At the rev-vdW-DF2 level, CHCHCH* + O* → CHCHC* + OH* on Rh(100) (remark: not checked against measurements) shows a reaction energy for separately adsorbed reactants and products of 0.24 eV. According to r2SCAN meta-GGA, the phosphorus-containing [1-10] symmetric tilt boundary Σ11(113) in bcc molybdenum (occupying Mo lattice sites, 3.04 solutes per nm²) has a nearest-neighbor P-Mo distance (shortest) of 2.42 Å, a net Bader charge of the P solute atom of -1.16 e and a grain boundary expansion relative to the clean boundary, measured along the boundary normal of -0.23 Å. According to TASK on r²SCAN geometries, a 3C-SiC crystal (F-43m) with 3.0×10²¹ oxygen atoms per cubic centimeter incorporated on 6.25% of its silicon sites (periodically arranged neutral dopants, cell fixed to the undoped r2SCAN one, site point group mm2, spin-orbit interaction omitted) (remark: not checked against measurements) has a shift on doping of the fourth-lowest level into which the valence band edge splits (majority spin) of 0.421 eV and a spectral weight of the fourth-lowest level into which the valence band edge splits (majority spin) of 14 %. According to r2SCAN meta-GGA, an O atom (bonded to 2 In and 2 Zn; 3.34 Å from the defect) at an O vacancy holding two H (charge 0; as two H on metals; the missing O was bonded to 1 In, 1 Ga and 2 Zn; nearest metals Ga at 1.8 Å, Zn at 2.1 Å, In at 2.4 Å, Zn at 2.6 Å and Ga at 3.3 Å) in amorphous indium gallium zinc oxide with an atomic ratio of In:Ga:Zn = 1:1:4 (remark: such values missed their lab check; a learned potential made the glass) has a ¹⁷O C_Q of 3.28 MHz and an EFG tensor asymmetry of 0.32. At the r²SCAN+rVV10 level, the band of the Si-O stretch of OH bonded to Si (mixed with the motion of the slab's own bonds; the higher in wavenumber of 2 such; 3 modes per cell) at the reacting site after the step O-MoCl4* + BEt3 → O-MoEtCl3* + BEt2Cl (earlier: MoCl5 binds at O-H and loses Cl as HCl) on α-cristobalite SiO2(101) surface with 4.9 single silanol groups per nm² (1.6 nm² surface cell) (remark: such values missed their lab check in r2SCAN+rVV10; the product may have lower forms) shows an ω_harm (intensity-weighted mean) of 965 cm⁻¹ and a ν̃_harm with H replaced by ²H of 938 cm⁻¹. According to RPBE on rescaled r²SCAN geometries, a freestanding 0.68-nm-thick (11-20)-oriented thin film of elemental ruthenium (Ru) (#194) (5 atomic planes, ordered array of 5 O adatoms per nm² on the upper surface) (remark: functionals differ widely on its moments) has a largest atomic moment, m_max of 0.46 μB, an algebraically smallest magnetic moment on any atom (largest moment defined as positive) of -0.23 μB and a summed site magnetic moments Σm_i per 11-atom cell of 0.43 μB. According to HSE06 hybrid DFT, the complex formed by beryllium replacing silicon and boron replacing carbon in 4H-carborundum (4H polytype, charge -2, spin 1/2, on the hexagonal site of Si and the quasi-cubic site of C, about Cs symmetry, nucleus: C with 4 Si at 1.87 to 1.91 Å, 3.07 Å from the atom with the most spin, mean of 2 alike) has an A_iso(¹³C) of 16.3 MHz, a ¹³C anisotropic hyperfine parameter b (A∥ = a + 2b) of 3.89 MHz, an atomic spin population (Voronoi partitioning) of 0.036 electrons, a PAW-sphere s spin population of the atom of 0.003 electrons and a p-orbital spin population in the atom's PAW sphere of 0.021 electrons. At the r2SCAN meta-GGA level, Si3N4/Si(001) interface with a nearby nitrogen vacancy (0.5 Å into the Si from interface 2, Si coordination 3) (remark: one site in one model; the carrier is trapped on other atoms nearby; its rebonding leaves an atom further out short of a bond; not converged with the cell's size; the same calculation in HSE06 missed its lab check) shows a defect effective U parameter centered on charge state 0 of 0.43 eV. According to HSE06 on r²SCAN geometries, C on Al's site at the threading screw (c-type) dislocation in AlN (P63mc) (Burgers vector [0001], line along [0001], lowest core structure found, one defect per 10.0 Å of line) (remark: not checked against measurements) has a stable q (core site, E_F − E_V = E_g/2) of 1 e, a stable q (bulk site, E_F − E_V = E_g/2) of 1 e, a (+1/-1) transition level above the bulk valence band maximum for the defect at the dislocation core of 3.32 eV, a charge transition level ε(+1/0) in the bulk, relative to the VBM of 3.95 eV and a charge transition level ε(0/-1) in the bulk, relative to the VBM of 3.99 eV. At the HSE06 hybrid DFT level, H_i in the interfacial region of HfO2 on Si(001) (0.2 Å into the Si from interface 1, the upper (001) face of Si against HfO2, bonded to 1 O at charge +1, bonded to 2 Hf at charge -1) (remark: one site in one model; one charge is only metastable; its rebonding leaves an atom further out short of a bond; its depth differs with its charge; this method missed its lab check) shows a thermodynamic transition level ε(+1/0) relative to the Si valence band maximum of 2.70 eV, an E_CBM(Si) − ε(+1/0) of -1.58 eV, a trap energy E_T − E_V for the +1/0 transition, with respect to the a-HfO2 valence band of 4.87 eV and a depth of the (+1/0) defect level below the conduction band edge of amorphous HfO2 of 0.68 eV. According to ωB97M-V/SMD//B3LYP-D4, the Sc-O bond-breaking step in wet etching of Sc2O3 (modeled by the ScF2(H2O)-OSc(OH)2(H2O) cluster) by liquid water (hydrolytic cleavage in neat water with 3 additional explicit waters) (remark: this method missed its lab check; includes the metal's uptake of water; the metal may hold too few waters; forms with a further bridge, which can be much lower, were left out) has a ΔG of the reactant complex vs. separated reactants (25 °C) of -96.3 kJ mol⁻¹, a free energy change from the separate reactants to the Sc-O bond-breaking transition state at 25 °C of -45.7 kJ mol⁻¹ and a ΔG of the product complex vs. separated reactants (25 °C) of -62.9 kJ mol⁻¹. According to r²SCAN ΔSCF on r²SCAN+rVV10 geometries, an F atom (in F6Mo; bonded to Mo, and to Ga of the surface; one of 2 alike) of reacted MoF6 (turned into F6MoO (with O from the slab, on Ga)) on GaN(0001), with OH on three in four of the top Ga atoms and H2O on the rest (coverage 0.95 per nm²) (remark: not checked against measurements; the slab has an unscreened polarization field; the surface is metastable, as it has a lower form; other products may be lower) has a F 1s binding energy shift relative to F bonded to Mo in gas-phase MoF6 of -3.17 eV, an initial-state term of ΔE_B(F 1s) relative to F attached to Mo in MoF6 gas of -1.87 eV and a final-state component ΔE_final of the F 1s shift from F bonded to Mo in MoF6 gas of -1.30 eV.